## Y4PNS2 in P2/m, no. 10
DFT (r2SCAN) results
mean P-site bond distance (CN = 6): 2.697 Å